Calculated properties

VPbO$_{3}$ (No. 11) (ferromagnetically ordered) was studied in TM, where its total magnetic moment per atom equals 0.2 μ_B/atom.
Within EV93, C4H10N2O4 (P212121) (-1% biaxial strain in the (001) plane) is found to have a directionally averaged hole effective mass (harmonic mean) of 5.289 m_e.
Within DFT-HSE06, Bi$_{2}$MgO$_{4}$ (No. 12) (at p = 3 GPa) is found to have a unit-cell edge length a of 11.08 angstrom, a length of lattice vector b of 3.246 angstrom, a c lattice constant of 6.411 angstrom, a ρ$_{calc}$ of 8.683 g/cm^3, an average nearest-neighbor distance ⟨d$_{NN}$⟩ of 2.131 angstrom and a minimum first-shell coordination distance d$_{min}$ of O of 2.026 angstrom.
Ga$_{2}$CuNi$_{3}$Hf$_{2}$ (No. 156) (-0.75% [0001] uniaxial strain) was studied in DFT-r2SCAN, where its D(E) averaged from about 0.2 eV below to about 0.2 eV above E$_{F}$ equals 0.367 states/eV per atom, its strain energy equals 0.641 meV atom⁻¹ and its applied uniaxial stress (σ > 0 for tension) equals -1.851 GPa.
Ga$_{2}$Mn$_{5}$Ge (No. 119) (under biaxial strain of +2% in the (001) plane, other dimensions fixed) was studied in DFT-PBEsol (remark: not the ground state), where its average nearest-neighbor distance ⟨d$_{NN}$⟩ equals 2.559 angstrom, its minimum first-shell coordination distance d$_{min}$ of Mn equals 2.558 angstrom and its largest Mn–ligand distance in the first coordination shell equals 2.679 angstrom.
Within DFT-PBEsol, Mn3Co4Pb (P4/mmm) is found to have a total magnetic moment per atom of 1.6 μ_B/atom.
Within RPA@PBEsol, MnSe (manganese selenide) (No. 194) (remark: not the ground state; doubtful: it includes the strain energy of another functional's geometry) is found to have a ΔH$_{f}$ of -0.6 eV/atom. Measurements on MnSe (α, Fm-3m) find a formation enthalpy of -177.9 kJ/mol (298.15 K, evaluated from high-temperature and solubility data).
Within r²SCAN+D3(BJ), WTi$_{2}$S$_{4}$Se$_{2}$ (No. 8) is found to have a ΔH$_{f}$ of -1.2 eV/atom.
InSbCl$_{6}$ (No. 12) was studied in DFT-PBEsol, where its ΔH$_{f}$ equals -0.9 eV/atom.
TiRuNi3Co3 (Amm2) was studied in MACE-MPA-0 (machine-learned potential) (remark: without LO-TO splitting), where its maximum zone-center phonon frequency (no LO-TO splitting) equals 246 1/cm.
In$_{2}$Zn$_{2}$S$_{5}$ (No. 160) (under biaxial strain of -2.25% in the (11-20) plane, other dimensions fixed) was studied in r²SCAN+D3(BJ), where its strain energy equals 10.89 meV atom⁻¹ and its average in-plane stress (tensile positive) equals -3.658 GPa.
Within BEEF-vdW, MnAu14Sn (P4/mmm) (remark: doubtful: it includes the strain energy of another functional's geometry) is found to have a ΔH$_{f}$ of 0.0 eV/atom.